Computed values

1. Ti₃WNi₂ (P4/mmm), constrained to the Ti₃WIr₂ lattice: r2SCAN meta-GGA average nearest-neighbour interatomic distance 2.673 Å, avg. NN distance at the Ni site (14 neighbors) 2.863 Å